{"formula": "SnCGeSi5", "sg": "Pmm2", "xc": "LAK", "remark": "doubtful: it includes the strain energy of another functional's geometry", "ΔE_mix vs. Pmm2 Sn2GeSi5 and Pmm2 C2GeSi5 [meV/atom]": 175.0}